With vdW-DF, we obtain for Ti$_{2}$CN (space group No. 166) (remark: doubtful: it includes the strain energy of another functional's geometry) a ΔE$_{f}$ of -1.50 eV per atom.
Calculations on a (1 0 0) slab of hafnium oxide HfO$_{2}$ (space group No. 137) (film 3.6 angstroms in thickness) with LAK (remark: doubtful: it includes the strain energy of another functional's geometry) yield a surface energy per unit area of 1.15 J/m².